Q: What does r2SCAN+rVV10 give for a Mg adatom on Al(100)?
A: The adatom–surface-atom exchange energy is 0.099 eV.

Q: What does ωB97X-D3(BJ) give for the homogeneous gas-phase silylation step GeH4 + Si2Cl6 → GeH3SiCl3 + SiHCl3?
A: The entropy change of the reaction at 298 K and 1 bar is 35.3 J/(mol K) and the zero-point energy correction to the reaction enthalpy is 4.1 kJ/mol.

Q: What does transition-state theory with Eckart tunneling on PW6B95-D3(BJ)//ωB97X-D3(BJ) give for the gas-phase protolysis Al(CH3CH(CH3)O)(CH3)2 + PH3 → Al(CH3CH(CH3)O)(CH3)(PH2) + CH4 (remark: the same calculation in ωB97M-V missed its lab check on rates)?
A: The log10 of the high-pressure-limit rate constant (cm³ molecule⁻¹ s⁻¹) at 100 °C is -28.0, the log10 of the high-pressure-limit rate constant (cm³ molecule⁻¹ s⁻¹) at 200 °C is -25.2, the log10 of the high-pressure-limit rate constant (cm³ molecule⁻¹ s⁻¹) at 300 °C is -23.3 and the log10 of the high-pressure-limit rate constant (cm³ molecule⁻¹ s⁻¹) at 400 °C is -21.9.

Q: What does GGA-PBEsol give for the band of the bend of SiH bonded to three Si (the lower in wavenumber of 2 such; one mode per cell) at the reacting site after the step Si2H6(g) → SiH3* + SiH3* (at two bonded surface atoms (bare Si and bare Ge)) on H/Si(110) (H-capped everywhere but the reacting site) (cell area 1.3 nm²) (remark: not checked against measurements; the product may have lower forms)?
A: The per-cell infrared absorption intensity for light polarized normal to the surface is 0.4 km/mol.

Task: estimate the r2SCAN meta-GGA result for Ru at the (114)[1-10] Σ9 STGB of bcc W (occupying W lattice sites, 4.69 solutes per nm²).
Answer: shortest Ru-W contact 2.51 Å, Bader charge of the Ru solute -0.99 e and additional expansion perpendicular to the boundary plane vs. the clean boundary -0.17 Å

Q: What does binary-encounter-Bethe (BEB) theory on G0W0 levels//ωB97X-D3(BJ) give for gaseous Ir(NH2)3 (name: triamidoiridium) (remark: not checked against measurements)?
A: The total electron-impact ionization cross section at 8 eV is 0.116 Å², the total electron-impact ionization cross section at 10 eV is 1.27 Å², the total electron-impact ionization cross section at 12 eV is 2.80 Å², the total electron-impact ionization cross section at 15 eV is 4.99 Å², the total electron-impact ionization cross section at 20 eV is 8.56 Å² and the total electron-impact ionization cross section at 30 eV is 13.2 Å².

Task: estimate the HSE06 on r2SCAN geometries result for a Ga atom (bonded to 5 O; 3.30 Å from the defect) at an O vacancy (charge +2; the missing O was bonded to 3 Ga; nearest metals Ga at 2.1 Å, Ga at 2.4 Å, Ga at 2.5 Å, In at 3.2 Å and Ga at 3.3 Å) in amorphous In-Ga mixed oxide with a molar In-to-Ga ratio of 1:2 (remark: such values missed their lab check; a learned potential made the glass).
Answer: ⁷¹Ga NMR quadrupolar coupling parameter C_Q 16.0 MHz

Task: estimate the optB86b-vdW on r2SCAN geometries result for In diffusing interstitially in cobalt disilicide (CoSi2) [#225] (remark: not checked against measurements).
Answer: barrier to long-range 3D migration 2.41 eV, solution energy at the highest saddle point, relative to bulk In 5.70 eV, E_int − E_min, with E_int for the true interstitial and E_min for the lowest-energy form, on a host site 1.45 eV and diffusion barrier between interstitial sites, excluding paths that rest on a host atom's site 2.94 eV

Task: estimate the HISS result for a missing Si atom close to the HfO2/Si(001) heterointerface (3.0 Å into the Si from interface 2, the lower (001) face of Si against HfO2, at a site bonded to 4 Si) (remark: one site in one model; one charge is only metastable; the same calculation in HSE06 missed its lab check).
Answer: defect level (-1/-2) above E_V of silicon 1.68 eV

Task: estimate the DD-PBE0 on HSE06 geometries result for Au on Si's site in zinc-blende SiGe [F-43m] (an ordered alloy, charge 0, spin 1/2, about Cs symmetry, nucleus: Au with 4 Ge at 2.43 to 2.51 Å, part of the defect, 2.5 Å from the atom with the most spin) (remark: transition-metal guests' couplings missed their lab check; not the lowest state that a search found; the ground state is unsure; sensitive to the k-mesh; rough, as it's sensitive to the k-mesh; the orbital term is left out, and may be large).
Answer: isotropic hyperfine parameter a for ¹⁹⁷Au -23.2 MHz and axial hyperfine constant b of the ¹⁹⁷Au nucleus (where A∥ = a + 2b) -11.5 MHz

Task: estimate the HSE06 hybrid DFT result for the N_i–S_C center in 4H-silicon carbide [#186] (at a hexagonal (h) C lattice site, total spin moment 1 μB in the 0 charge state and 0 μB in the -1 charge state, a metastable rather than ground state in the 0 charge state) (remark: one charge is never the lowest (negative U); such values missed their lab check).
Answer: photoluminescence linewidth at 0 K for recombination of a conduction-band electron with the defect in charge state 0 0.51 eV and spectral width of the emission at T = 0 K (h⁺ capture, initial q = -1) 0.39 eV

Q: What does r2SCAN on r2SCAN+rVV10 geometries give for a C atom (in C6H12NSi2; bonded to H and Si, and to 3 Ti of the surface; one of 3 alike) of reacted SiMe3(NHSiMe3) (split into C6H12NSi2 (on Ti) and 7 × H (on Ti)) on clean Ti(0001) (at a coverage of 0.84/nm²) (remark: other products may be lower)?
A: The Bader atomic charge q(C) in the electronic ground state is -1.64 e, the atoms-in-molecules (AIM) charge on C with the core vacancy present and its charge counted is -1.78 e, the gain in QTAIM electron population of the adsorbate due to the core hole (exaggerates the charge transfer) is 0.75 and the highest minus lowest initial-state C 1s core-level shift (CLS) among like atoms is 0.06 eV.

Task: estimate the optB88-vdW//rev-vdW-DF2 result for the surface reaction BHF_ads → BH_ads + F_ads on single-crystal Ir(100) (remark: the same calculation in rev-vdW-DF2 missed its lab check).
Answer: activation barrier relative to the adsorbed reactant 0.72 eV

Q: What does r2SCAN+rVV10 give for Zn/Si co-doped rocksalt Al0.67Sc0.33N with 2.08% Zn and 2.08% Si on the cation sites (fully relaxed, single Al30Sc16SiZnN48 SQS)?
A: The effective coordination number of Si is 6.0, the mean bond distance of Si to its bonded neighbours is 1.970 Å, the effective coordination number of N is 5.7 and the mean bond distance of N to its bonded neighbours is 2.092 Å.

Task: estimate the r2SCAN meta-GGA result for an O atom (bonded to 3 In; 3.69 Å from the defect) at interstitial H (charge -1; as a hydroxyl; nearest metals Zn at 2.4 Å, Zn at 2.7 Å, In at 2.7 Å, In at 2.9 Å and In at 2.9 Å) in amorphous In-Ga-Zn oxide (In:Ga:Zn = 3:1:1) (remark: such values missed their lab check; a learned potential made the glass; metals trap two of the electrons, and in HSE06 such forms are almost never as stable as charge +1; includes a lasting rearrangement of the glass; the sign means little, as η is near 1).
Answer: C_Q(¹⁷O) 4.74 MHz and EFG tensor asymmetry 0.90

Task: estimate the GGA-PBEsol result for a 4-atom Pt cluster on monolayer 1T-PtSe2 (lowest form found, unreacted with the surface) (remark: the same calculation in r2SCAN+rVV10 missed its lab check; rests on an intact structure that is metastable against reacting with the surface).
Answer: per-atom dissociation energy of the supported cluster into isolated adatoms 0.74 eV, dissociation energy for loss of one atom as an isolated adatom 1.22 eV, energy per atom above the bulk-metal reference 2.00 eV and binding energy relative to separate adsorbed clusters of 2 and 2 atoms (positive if bound) 1.69 eV

Q: What does r2SCAN on HSE06 geometries give for C on Al's site next to La on Al's site in alpha-Al2O3 [R-3c] (charge 0, spin 1/2, about C1 symmetry, nucleus: O with 1 C at 1.34 Å, 2 Al at 1.90 to 2.10 Å and 1 La at 2.19 Å, 1.34 Å from the atom with the most spin) (remark: in a test radical the isotropic part was over 25% off the all-electron value)?
A: The a_iso(¹⁷O) is -42.6 MHz and the anisotropic ¹⁷O hyperfine coupling constant b (A∥ = a + 2b) is -13.5 MHz.

Q: What does transition-state theory on HSE06-D3(BJ)//r2SCAN+rVV10 give for the reaction O-H* + Si2Cl6 → O-Si(SiCl3)Cl2* + HCl (first ligand exchange; SiCl3 = trichlorosilyl) on GaN(0001) with three quarters of the topmost Ga atoms bearing OH and the remaining quarter bearing H2O (1.05 nm² surface cell) (remark: r2SCAN+rVV10 missed its lab check on barriers; a more strongly bound state lies off this path; other bonds change too; the polar slab has an unscreened field)?
A: The lg(k/s⁻¹), adsorbed state → TS, at 100 °C is 4.7, the lg(k/s⁻¹), adsorbed state → TS, at 200 °C is 6.8, the lg(k/s⁻¹), adsorbed state → TS, at 300 °C is 8.1 and the lg(k/s⁻¹), adsorbed state → TS, at 400 °C is 9.1.

Q: What does HSE06 on r2SCAN geometries give for a Zn atom (bonded to 3 O; to 4 O without the defect; 2.70 Å from the defect) at an O vacancy with one H 2.0 Å away (charge -1; as H on metal; the missing O was bonded to 2 Ga and 2 Zn; the metals nearest to the vacant site are Ga at 1.5 Å, Zn at 1.6 Å, Ga at 2.0 Å, Zn at 2.7 Å and Zn at 2.8 Å) in amorphous Ga-Zn mixed oxide with a molar Ga-to-Zn ratio of 2:1 (remark: such values missed their lab check; a learned potential made the glass; metals trap two of the electrons)?
A: The C_Q(⁶⁷Zn) is 55.6 MHz.

Q: What does HSE06 hybrid DFT give for Ti_Mo in molybdenite (molybdenum disulfide) [#194] (M_tot = 0 μ_B at q = 0, M_tot = 1 μ_B at q = -1) (remark: such barriers missed their lab check, and real ones can be far lower)?
A: The classical barrier for hole capture at charge state -1 (configuration-coordinate diagram) is 0.57 eV and the hole capture barrier from Marcus theory (initial charge state -1) is 0.43 eV.

Task: estimate the result of a collision-limit estimate on r2SCAN-D4//PBE0-D3(BJ) for the gas-phase reaction MoCl3(NMe2)2 → MoCl3(NMe2) + NMe2 (remark: not checked against measurements).
Answer: upper limit of log10 k∞ (k∞ in s⁻¹) at 200 °C -1.7 and upper limit of log10 k∞ (k∞ in s⁻¹) at 300 °C 1.9

Task: estimate the DFT-LDA result for perovskite LaLuO3 ((110) film at 0% biaxial strain, space group P-1, pseudocubic axes a ≤ b) (remark: the same calculation in r2SCAN+rVV10 missed its lab check; r2SCAN+rVV10 missed a lab check of how strain shifts anatase's soft mode).
Answer: soft-mode frequency ω_s in the a direction 88 1/cm, b-axis soft-mode frequency 130 1/cm, polar soft-mode frequency ω_SM along c 130 1/cm, Δε_soft/ε_ion along a 0.44, Δε_soft/ε_ion along b 0.21 and c-axis soft-mode contribution normalized to the c-axis ionic dielectric constant 0.20

Task: estimate the PBEsol + non-self-consistent spin-orbit coupling on rescaled r2SCAN geometries result for Al3 Pd2 [#164] (remark: not checked against measurements).
Answer: bulk Sharvin conductance per unit area in the [2-1-10] direction at 300 K 0.555 ×10¹⁵ S/m²

Q: What does harmonic transition-state theory on r2SCAN+rVV10//rev-vdW-DF2 give for the reaction Ni(tmeda)Cl2* → NiCl2* + tmeda* on Ni(111) (tmeda: tetramethylethylenediamine) (remark: the same calculation in rev-vdW-DF2 missed its lab check on barriers; may be bound too weakly, as this method favours another spin; the barrier may be far too high, as the path may not begin at the reactant's lowest pose; it probably has a faster way to split; only an estimate, as no saddle converged)?
A: The log₁₀ of the forward rate constant k_f (s⁻¹) at 200 °C is 10.2, the log₁₀ of the forward rate constant k_f (s⁻¹) at 300 °C is 10.7, the log₁₀ of the forward rate constant k_f (s⁻¹) at 400 °C is 11.1, the log10 of the reverse reaction rate per site in s⁻¹ at unit coverages and 300 °C is 8.4 and the log10 of the reaction probability per gas-surface collision at 300 °C is 0.0.

Task: estimate the r2SCAN meta-GGA result for a Ga atom (bonded to 3 O; to 4 O without the defect; 2.36 Å from the defect) at an O vacancy holding one H (charge +1; as H on metal; the missing O was bonded to 1 In and 2 Ga; nearest metals Ga at 1.9 Å, In at 2.1 Å, Ga at 2.4 Å, Zn at 2.8 Å and In at 3.6 Å) in amorphous oxide with a metal composition of In:Ga:Zn = 1:2:1 (remark: not checked against measurements; a learned potential made the glass; without the cell's charged background, about 0.2 eV higher per unit of positive charge; with the core hole its sign may differ).
Answer: initial-state Ga 1s core-level binding energy shift relative to the Ga average in the defect-free film 0.97 eV and initial-state gallium 1s core-electron binding energy minus that of the same atom without the defect 0.87 eV

Task: estimate the HSE06 on r2SCAN+rVV10 geometries result for La- and Nb-codoped o-HfO2 (Pca2₁), La at 6.25% and Nb at 6.25% of the cation sublattice ((001) film with ε_xx = ε_yy = +2% in the film plane, one Hf28La2Nb2O64 SQS supercell, homogeneous reversal via space group Pbcm, O atoms traversing the cation planes) (remark: not checked against measurements).
Answer: ΔE_sw (switching barrier) 199.2 meV per formula unit

Q: What does LC-ωPBE-D3(BJ)/SMD//B3LYP-D4 give for aqueous H2O2/H3O⁺ oxidation of the In-As bond in the InAs model cluster In(OH)2(H2O)-AsH2 (3 further explicit waters, etchant at 1 mol/L, its parts already together, a second alternative to the lowest path found, multistep oxidation) (remark: this method missed its lab check; the metal has fewer neighbors than in many solids, so may react far more easily than its film; the metal may hold too few waters; ωB97M-V's barriers on metals are below measured ones)?
A: The overall free-energy barrier ΔG‡ (25 °C, largest climb from the reactants or any earlier minimum) is 137.2 kJ/mol.

Task: estimate the r2SCAN+rVV10 result for the reaction O-H* + Al(iBu)3 → O-Al(iBu)2* + isobutane (first ligand exchange) on α-cristobalite SiO2(101) with a single-silanol surface concentration of 4.9 × 10¹⁴ cm⁻² (1.63 nm² supercell).
Answer: highest occupied level of the slab relative to the vacuum level after the reaction and removal of any gaseous product -6.10 eV, slab ε_LUMO referenced to the vacuum level (after the step, any evolved gas removed) -1.53 eV and shift in the cell's dipole toward the vacuum after the step and purge of any gaseous product, referenced to the pre-step surface 0.12 e Å

Q: What does PBEsol on r2SCAN geometries give for Y diffusing by the vacancy mechanism in Al1 C1 Ta2 [#194] (from substitutional Y on the Al sublattice plus an Al vacancy, the most stable pair having Y on an Ta site) (remark: the same calculation in r2SCAN missed its lab check; an upper bound)?
A: The activation energy of diffusion at a fixed vacancy concentration is 0.78 eV.

Task: estimate the r2SCAN-D4/SMD//B3LYP-D4 with 12 explicit outer waters result for the aqueous equilibrium [Ag(S2O3)(H2O)]⁻ + S2O3²⁻ ⇌ [Ag(S2O3)2]³⁻ + H2O (ligand, in any protonation state: thiosulfate) (remark: the same calculation in ωB97M-V/SMD missed its lab check; the method's mean absolute error on like measurements is 2.9 log units).
Answer: log K for binding at 25 °C 10.3

Q: What does r2SCAN meta-GGA give for interfacial diffusion of Si at the Rh(111)/β-Si3N4(0001) coincidence interface (near-coincidence 25:3 cell, rotated through 30°, Si3N4 layer under 2% and 2% in-plane strain) (remark: this method missed its lab check; an idealized interface)?
A: The diffusion barrier of the Si_RhV_Rh pair along [-101] is 1.82 eV, the diffusion barrier of the Si_RhV_Rh pair along [1-21] is 1.82 eV, the E_m^[-101] (Si interstitial/interstitialcy) is 1.86 eV and the E_m^[1-21] (Si interstitial/interstitialcy) is 1.86 eV.

Task: estimate the HISS result for Ti on Si's site near the interface of SiO2 on the polar faces of 4H-SiC (1.3 Å into the 4H-SiC from interface 2, the C face, (000-1), of 4H-SiC against SiO2, at a site bonded to 4 C) (remark: one site in one model; includes a wider rearrangement of the stack; not converged with the cell's size; its depth differs with its charge).
Answer: effective correlation energy U (negative for negative-U behavior), charge state -2 1.45 eV